Relaxed structures from a DFT study of interstitial Ni at the In core of the 90° Shockley partial in InP (F-43m)

They can include metastable forms and reference structures, such as a clean host or a free molecule. Learned potentials proposed many of the starting structures, and made any amorphous part.

The defect in the dipole's cell (In288NiP288), relaxed in r2SCAN:
577
Lattice="20.4103 -20.5032 0.021 22.9027 20.5032 -0.0398 0 0 16.707" pbc="T T T"
P 11.411 -10.669 0.025
P 18.669 -10.676 0.008
In 21.083 -9.82 0.005
P 21.129 -7.259 0.007
P 28.295 -7.264 0.004
In 8.942 -6.363 0.019
In 16.325 -6.391 0.005
In 23.538 -6.397 0.004
In 30.694 -6.43 0.026
P 30.774 -3.864 0.012
P 37.685 -3.928 0.002
P 8.839 -3.807 0.013
P 16.462 -3.838 0.024
P 23.688 -3.835 0
In 3.952 -2.978 0.006
In 18.906 -2.981 0.014
In 26.095 -2.958 -0.007
In 1.104 0.428 0.003
In 8.158 0.407 0.012
P 36.874 2.937 -0.005
P 22.077 2.995 -0.009
In 17.361 3.902 -0.011
In 24.492 3.87 -0.011
P 17.432 6.446 0.005
P 24.598 6.425 -0.003
P 31.88 6.361 0.042
In 19.825 7.284 -0.003
In 27.018 7.27 0.003
In 34.303 7.253 -0.005
P 12.642 9.791 -0.01
P 19.834 9.835 0.006
P 27.048 9.83 -0.003
In 15.034 10.629 0.035
In 22.229 10.696 -0.007
In 29.467 10.688 0.01
P 29.431 13.249 -0.013
P 22.174 13.253 -0.013
In 17.384 14.027 -0.001
In 24.579 14.107 -0.019
In 19.631 17.495 -0.029
P 3.529 -0.439 0.066
In 31.864 3.783 0.116
P 14.998 13.177 0.091
In 14.587 0.561 0.159
In 33.176 -3.085 0.291
P 33.927 -0.615 0.904
In 11.924 0.657 1.377
P 36 -0.627 1.745
In 12.651 -6.3 2.023
P 12.702 -3.722 1.951
P 30.05 -0.498 2.01
In 25.39 0.447 1.994
In 40.843 0.45 2.041
P 11.419 3.072 1.997
In 6.753 3.894 2.033
In 9.057 7.283 2.031
P 22.835 20.059 2.047
P 17.619 -17.506 2.091
In 20.031 -16.647 2.096
P 19.907 -14.093 2.094
P 27.077 -14.062 2.068
In 15.026 -13.265 2.1
In 22.314 -13.239 2.093
P 15.03 -10.687 2.096
P 22.279 -10.682 2.091
P 29.441 -10.678 2.079
In 31.851 -9.898 2.091
In 10.204 -9.769 2.117
In 17.457 -9.824 2.098
In 24.678 -9.82 2.091
P 31.837 -7.36 2.096
P 17.51 -7.259 2.105
P 24.713 -7.265 2.089
P 10.212 -7.188 2.106
In 19.934 -6.402 2.097
In 27.112 -6.421 2.088
P 27.22 -3.862 2.079
P 5.205 -3.817 2.106
P 20.092 -3.84 2.103
In 36.507 -3.14 2.105
In 22.516 -2.964 2.083
In 29.616 -3.038 2.097
In 7.628 -2.922 2.139
In 15.249 -2.941 2.104
P 22.951 -0.424 2.063
In 4.784 0.429 2.131
In 18.358 0.5 2.085
P 4.388 2.976 2.071
P 18.514 3.04 2.088
P 25.708 2.995 2.066
In 35.541 3.723 2.082
In 28.162 3.826 2.075
In 13.795 3.933 2.052
In 20.917 3.877 2.085
P 35.503 6.318 2.071
P 21.008 6.429 2.089
P 28.238 6.392 2.085
P 13.838 6.469 2.083
In 30.671 7.238 2.135
In 16.24 7.268 2.095
In 23.408 7.29 2.087
P 16.238 9.813 2.118
P 23.432 9.847 2.085
P 30.696 9.817 2.099
In 18.629 10.665 2.096
In 25.843 10.702 2.084
P 18.577 13.217 2.097
P 25.802 13.262 2.074
In 20.963 14.088 2.079
In 28.218 14.127 2.078
P 20.829 16.644 2.06
In 23.216 17.513 2.051
In 34.217 -6.539 2.226
P 7.241 -0.379 2.244
P 16.034 -0.449 2.166
Ni 13.872 -0.655 2.305
P 33.031 2.885 2.254
P 34.159 -4 2.412
In 32.351 0.418 2.655
P 12.252 -0.484 3.773
In 28.83 0.43 4.042
In 37.079 0.429 3.994
P 13.848 -7.185 4.149
In 11.552 -2.908 4.111
P 26.447 -0.438 4.133
P 39.557 -0.436 4.057
P 7.877 3.093 4.141
In 39.284 3.84 4.132
In 10.261 3.938 4.119
P 10.253 6.48 4.119
P 24.427 16.651 4.144
In 19.63 17.528 4.136
P 21.224 -17.518 4.182
In 23.625 -16.66 4.184
P 16.271 -14.104 4.182
P 23.501 -14.106 4.18
In 25.895 -13.251 4.174
In 18.692 -13.246 4.181
P 11.414 -10.681 4.197
P 18.671 -10.687 4.181
P 25.847 -10.699 4.176
In 28.243 -9.871 4.172
In 13.827 -9.766 4.174
In 21.083 -9.829 4.179
P 21.132 -7.27 4.178
P 28.241 -7.329 4.177
In 30.653 -6.592 4.191
In 16.302 -6.378 4.193
In 23.536 -6.4 4.174
In 9.004 -6.265 4.199
P 30.635 -4.068 4.17
P 37.695 -3.902 4.207
P 16.43 -3.82 4.207
P 23.68 -3.844 4.17
P 9.003 -3.67 4.21
In 3.928 -2.989 4.186
In 18.882 -2.954 4.174
In 26.084 -2.984 4.165
P 3.536 -0.446 4.173
P 19.364 -0.421 4.229
In 1.131 0.435 4.151
In 21.798 0.439 4.184
P 29.355 2.949 4.187
P 14.934 3.038 4.154
P 22.088 2.992 4.168
P 36.845 2.971 4.152
In 17.328 3.865 4.184
In 24.505 3.859 4.158
P 17.411 6.417 4.188
P 24.612 6.421 4.168
P 31.875 6.352 4.247
In 34.305 7.237 4.166
In 12.649 7.289 4.169
In 19.808 7.264 4.179
In 27.03 7.279 4.17
P 12.635 9.829 4.176
P 19.825 9.818 4.181
P 27.068 9.846 4.168
In 15.043 10.617 4.215
In 22.22 10.684 4.175
In 29.489 10.723 4.179
P 22.167 13.24 4.167
P 29.484 13.3 4.163
In 17.386 14.046 4.192
In 24.569 14.097 4.161
In 14.8 0.494 4.3
In 31.847 3.774 4.336
P 15.018 13.156 4.268
In 8.38 0.573 4.372
In 32.921 -3.124 4.491
P 32.251 -0.635 5.131
In 10.878 0.587 5.645
P 30.173 -0.631 5.953
P 36.117 -0.501 6.139
In 40.813 0.435 6.147
In 29.577 -3.124 6.242
P 11.446 3.043 6.174
In 28.128 3.857 6.249
In 9.062 7.275 6.221
P 25.79 13.242 6.248
In 28.205 14.101 6.246
P 20.825 16.656 6.228
In 23.214 17.525 6.23
P 22.843 20.075 6.192
P 17.595 -17.516 6.263
In 20.014 -16.66 6.267
P 19.897 -14.103 6.272
P 27.079 -14.069 6.273
In 15.067 -13.221 6.271
In 22.305 -13.249 6.269
P 15.047 -10.656 6.259
P 22.27 -10.691 6.269
P 29.443 -10.681 6.262
In 31.846 -9.878 6.291
In 10.211 -9.771 6.285
In 17.474 -9.817 6.269
In 24.669 -9.828 6.261
P 17.525 -7.26 6.265
P 24.699 -7.274 6.265
P 31.837 -7.337 6.302
P 10.221 -7.187 6.283
In 19.944 -6.397 6.263
In 27.101 -6.449 6.268
In 12.663 -6.308 6.266
P 27.185 -3.895 6.264
P 5.178 -3.849 6.271
P 20.096 -3.839 6.253
P 12.719 -3.728 6.27
In 22.52 -2.975 6.261
In 36.498 -3.048 6.279
In 7.587 -2.935 6.276
In 15.222 -2.924 6.295
P 7 -0.438 6.304
P 22.959 -0.437 6.267
In 4.63 0.424 6.293
In 18.133 0.435 6.314
In 25.363 0.463 6.25
P 4.38 2.982 6.257
P 18.489 2.983 6.267
P 25.69 3.007 6.258
In 20.895 3.845 6.254
In 35.633 3.846 6.281
In 6.756 3.883 6.255
In 13.822 3.898 6.256
P 13.83 6.445 6.252
P 20.998 6.405 6.263
P 28.229 6.416 6.267
P 35.552 6.405 6.257
In 16.229 7.261 6.28
In 23.401 7.27 6.256
In 30.66 7.266 6.311
P 16.236 9.808 6.303
P 23.427 9.829 6.26
P 30.694 9.838 6.274
In 18.63 10.655 6.271
In 25.838 10.683 6.257
P 18.586 13.206 6.27
In 20.965 14.098 6.252
In 34.228 -6.529 6.371
P 33.215 2.941 6.435
P 34.182 -3.985 6.489
P 15.672 -0.389 6.473
In 33.839 0.466 6.826
P 10.589 -0.438 8.031
In 29.13 0.437 8.195
In 37.355 0.406 8.171
In 25.889 -13.201 8.344
In 28.27 -9.819 8.347
P 13.888 -7.234 8.332
P 16.472 -3.839 8.346
In 26.095 -2.958 8.345
In 11.266 -2.911 8.267
P 19.372 -0.453 8.348
P 39.739 -0.452 8.28
P 26.646 -0.432 8.263
In 21.774 0.443 8.334
P 36.873 2.937 8.349
P 7.933 2.979 8.32
P 22.074 2.992 8.348
P 29.39 2.978 8.315
In 10.293 3.89 8.275
In 24.489 3.868 8.345
In 39.287 3.855 8.326
P 10.25 6.439 8.302
In 12.645 7.261 8.34
P 12.639 9.801 8.347
In 22.231 10.697 8.348
P 29.433 13.248 8.343
P 22.174 13.254 8.342
In 24.579 14.107 8.337
P 24.441 16.662 8.319
In 19.63 17.496 8.325
P 21.212 -17.52 8.357
In 23.61 -16.657 8.359
P 16.275 -14.091 8.363
P 23.505 -14.097 8.357
In 18.696 -13.238 8.363
P 11.412 -10.668 8.38
P 18.67 -10.678 8.362
P 25.866 -10.651 8.35
In 13.839 -9.801 8.356
In 21.083 -9.82 8.357
P 21.129 -7.259 8.357
P 28.295 -7.264 8.357
In 8.945 -6.368 8.373
In 16.327 -6.394 8.355
In 23.539 -6.398 8.356
In 30.694 -6.432 8.38
P 30.774 -3.865 8.366
P 37.684 -3.927 8.356
P 8.844 -3.813 8.373
P 23.689 -3.836 8.352
In 3.95 -2.978 8.366
In 18.92 -2.987 8.352
P 3.527 -0.44 8.411
In 1.103 0.429 8.353
In 8.194 0.402 8.376
P 15.004 3.115 8.351
In 17.379 3.908 8.359
P 24.597 6.423 8.352
P 31.88 6.361 8.396
P 17.439 6.451 8.364
In 19.831 7.287 8.354
In 27.017 7.269 8.357
In 34.304 7.253 8.35
P 19.836 9.837 8.361
P 27.048 9.829 8.351
In 15.034 10.632 8.392
In 29.467 10.686 8.365
P 14.997 13.18 8.446
In 17.383 14.028 8.354
In 31.865 3.783 8.47
In 33.176 -3.085 8.645
In 14.546 0.603 8.581
P 33.928 -0.615 9.258
In 12.053 0.593 9.829
P 36 -0.627 10.098
P 12.749 -3.72 10.29
In 25.393 0.448 10.346
P 17.619 -17.505 10.443
In 20.03 -16.646 10.448
P 19.908 -14.093 10.448
P 27.075 -14.058 10.418
In 22.314 -13.238 10.444
P 22.278 -10.681 10.443
P 29.44 -10.678 10.432
In 31.849 -9.895 10.449
In 24.678 -9.82 10.443
P 24.713 -7.264 10.442
In 19.937 -6.403 10.449
In 27.112 -6.42 10.44
In 12.669 -6.298 10.387
P 27.219 -3.862 10.433
In 22.517 -2.967 10.436
In 15.277 -2.93 10.42
P 30.051 -0.498 10.362
P 22.956 -0.428 10.412
In 40.841 0.45 10.393
P 4.385 2.978 10.421
P 11.421 3.039 10.369
P 18.509 2.985 10.443
P 25.71 2.995 10.42
In 35.542 3.723 10.436
In 28.163 3.828 10.429
In 6.748 3.898 10.378
In 13.782 3.944 10.413
In 20.9 3.857 10.441
P 35.504 6.319 10.426
P 21.003 6.414 10.444
P 28.241 6.395 10.439
P 13.835 6.479 10.443
In 9.057 7.282 10.381
In 23.403 7.283 10.442
P 23.432 9.842 10.439
In 25.842 10.701 10.439
P 25.805 13.262 10.428
In 20.962 14.088 10.433
In 28.221 14.129 10.434
P 20.827 16.643 10.414
In 23.213 17.513 10.406
P 22.833 20.059 10.397
In 15.027 -13.265 10.454
P 15.032 -10.687 10.451
In 10.211 -9.76 10.473
In 17.459 -9.823 10.451
P 31.836 -7.357 10.452
P 17.512 -7.257 10.456
P 10.226 -7.175 10.46
P 5.214 -3.814 10.463
P 20.092 -3.842 10.452
In 36.507 -3.139 10.459
In 29.615 -3.038 10.451
In 7.639 -2.915 10.497
P 15.916 -0.444 10.484
In 4.774 0.431 10.477
In 18.286 0.427 10.462
In 30.674 7.243 10.489
In 16.24 7.266 10.452
P 16.238 9.812 10.474
P 30.702 9.824 10.453
In 18.629 10.664 10.451
P 18.577 13.217 10.452
In 34.216 -6.537 10.58
P 7.227 -0.376 10.587
P 33.032 2.886 10.608
P 34.158 -3.999 10.766
In 32.351 0.418 11.009
P 12.331 -0.425 12.21
In 37.08 0.429 12.348
P 39.558 -0.436 12.411
In 28.832 0.431 12.394
P 21.221 -17.518 12.534
In 23.622 -16.658 12.534
P 16.273 -14.105 12.535
P 23.499 -14.104 12.532
In 18.693 -13.245 12.535
In 25.894 -13.25 12.524
P 18.671 -10.685 12.535
P 25.846 -10.697 12.529
In 28.241 -9.869 12.523
In 13.83 -9.766 12.529
In 21.084 -9.828 12.533
P 21.132 -7.269 12.533
P 28.24 -7.328 12.53
P 13.856 -7.182 12.509
In 30.651 -6.591 12.546
In 16.307 -6.367 12.541
In 23.537 -6.401 12.528
P 30.634 -4.067 12.524
P 23.677 -3.844 12.525
In 3.928 -2.988 12.539
In 18.895 -2.966 12.537
In 26.083 -2.984 12.519
In 11.642 -2.888 12.45
P 3.527 -0.446 12.52
P 26.45 -0.439 12.484
In 1.125 0.435 12.502
In 21.805 0.439 12.529
P 14.921 2.972 12.483
P 22.09 2.991 12.523
P 29.357 2.95 12.54
P 36.846 2.972 12.505
P 7.864 3.113 12.491
In 17.309 3.832 12.521
In 39.286 3.84 12.486
In 10.255 3.946 12.46
In 24.505 3.861 12.512
P 17.404 6.392 12.538
P 24.614 6.423 12.522
P 10.248 6.487 12.473
In 34.307 7.24 12.52
In 12.647 7.289 12.53
In 19.798 7.252 12.53
In 27.033 7.285 12.523
P 12.634 9.829 12.533
P 19.821 9.808 12.534
P 27.076 9.853 12.522
In 22.216 10.679 12.527
In 29.498 10.737 12.532
P 22.166 13.237 12.52
P 29.503 13.318 12.516
In 17.385 14.045 12.545
In 24.568 14.095 12.514
P 24.427 16.65 12.497
In 19.629 17.528 12.49
P 11.416 -10.677 12.552
In 9.026 -6.234 12.551
P 37.694 -3.902 12.561
P 16.428 -3.804 12.552
P 9.059 -3.627 12.556
P 19.38 -0.436 12.581
In 14.725 0.399 12.556
P 31.877 6.354 12.6
In 15.041 10.617 12.568
P 15.017 13.156 12.622
In 8.343 0.593 12.709
In 31.849 3.776 12.69
In 32.92 -3.124 12.846
P 32.251 -0.634 13.485
In 10.829 0.599 13.963
P 30.173 -0.63 14.306
P 36.117 -0.5 14.493
In 40.814 0.434 14.502
P 11.42 3.04 14.522
P 22.844 20.075 14.548
P 17.596 -17.517 14.617
In 20.015 -16.66 14.622
P 19.897 -14.103 14.626
P 27.073 -14.063 14.628
In 15.069 -13.221 14.624
In 22.306 -13.249 14.623
P 15.049 -10.657 14.612
P 22.27 -10.69 14.624
P 29.441 -10.674 14.615
In 31.846 -9.877 14.647
In 10.213 -9.763 14.639
In 17.474 -9.811 14.622
In 24.669 -9.829 14.616
P 17.523 -7.252 14.618
P 24.699 -7.274 14.62
P 10.226 -7.176 14.636
In 19.945 -6.398 14.62
In 27.1 -6.449 14.622
In 12.667 -6.298 14.623
P 27.184 -3.895 14.618
P 5.19 -3.843 14.617
P 20.092 -3.841 14.623
P 12.737 -3.714 14.633
In 29.576 -3.123 14.596
In 22.518 -2.975 14.617
In 36.498 -3.048 14.633
In 7.601 -2.92 14.617
P 6.975 -0.431 14.644
P 22.966 -0.439 14.614
In 4.609 0.425 14.643
In 25.368 0.463 14.601
P 4.371 2.984 14.61
P 18.485 2.98 14.612
P 25.692 3.008 14.61
In 20.89 3.845 14.606
In 35.635 3.846 14.635
In 6.744 3.89 14.607
In 13.811 3.851 14.583
In 28.13 3.859 14.601
P 13.83 6.41 14.598
P 20.997 6.405 14.615
P 28.232 6.418 14.619
P 35.553 6.405 14.61
In 16.222 7.25 14.625
In 9.055 7.284 14.571
In 23.4 7.271 14.608
P 23.428 9.83 14.612
P 30.697 9.843 14.627
In 18.627 10.65 14.622
In 25.839 10.685 14.609
P 18.585 13.201 14.623
P 25.794 13.244 14.599
In 20.963 14.096 14.604
In 28.209 14.107 14.596
P 20.824 16.655 14.581
In 23.213 17.525 14.582
P 31.836 -7.336 14.657
In 34.227 -6.529 14.725
In 15.247 -2.924 14.669
In 18.147 0.432 14.652
In 30.662 7.271 14.664
P 16.233 9.798 14.653
P 34.182 -3.985 14.843
P 15.698 -0.393 14.756
P 33.216 2.942 14.788
In 33.84 0.466 15.179
P 10.533 -0.448 16.315
In 29.129 0.437 16.549
In 37.355 0.405 16.526
In 11.265 -2.906 16.628
P 39.74 -0.452 16.635
P 26.645 -0.431 16.618
In 10.274 3.913 16.609
P 21.212 -17.52 16.712
In 23.61 -16.657 16.717
P 16.275 -14.091 16.717
P 23.504 -14.098 16.712
In 18.696 -13.237 16.716
In 25.888 -13.201 16.702
P 25.865 -10.652 16.706
In 13.838 -9.801 16.708
In 28.269 -9.819 16.703
P 13.888 -7.235 16.684
P 19.388 -0.45 16.69
In 21.788 0.445 16.68
P 7.923 2.984 16.672
P 29.39 2.978 16.668
P 14.989 3.077 16.694
In 39.288 3.854 16.68
P 10.246 6.455 16.652
In 12.652 7.249 16.683
P 24.443 16.663 16.669
